Calculated properties

compound & system & theory & remark & result \\
\hline
otherwise H-covered Si(001)-(2×1) with SB steps (rebonded) & reaction SiH2Cl2(g) → SiHCl2* + H* (dissociative adsorption) at two neighbouring rebonded atoms at a step's foot (bare Si and bare Si), 4.73 nm² supercell & r²SCAN+rVV10 & this method missed its lab check on barriers; a barrierless path may exist & E_a from the adsorbed state 0.05 eV; E_TS relative to separated reactants -0.30 eV; ΔE‡_rev 2.37 eV; overall energy barrier (largest rise from any state to a later one) 0.05 eV \\
silanol-terminated SiO2(101) in the α-cristobalite structure, α_OH = 4.9 OH/nm² (single silanols only) & reaction O-H* + AlCl3 → O-AlCl2* + HCl (first ligand exchange), 1.63 nm² supercell & HSE06-D3(BJ)//r²SCAN+rVV10 & r2SCAN+rVV10 missed its lab check on barriers; a lower path may exist & E_a from the adsorbed state 0.62 eV; E_TS relative to separated reactants -1.14 eV; reverse reaction barrier relative to the adsorbed product state 0.56 eV; maximum uphill energy along the full pathway through desorption, from any state to any later one 0.63 eV \\
amorphous Si3N4 with surface densities of 4.3 NH2 and 4.3 NH per nm² & reaction Ru(chd)(CO)3 → RuC9H8O3(NH2)* (in which the surface's Si-N bond parts, with what it took from the surface in brackets; Ru(chd)(CO)3 = tricarbonyl(1,3-cyclohexadiene)ruthenium), surface cell area 1.16 nm² & HSE06-D3(BJ)//r²SCAN+rVV10 & r2SCAN+rVV10 missed its lab check on barriers; its edge-sharing tetrahedra may be unusually reactive; one patch of a glass that a learned potential made; the slab has a lower form & activation barrier relative to the adsorbed state 1.70 eV; E_TS relative to the separated reactants 0.80 eV \\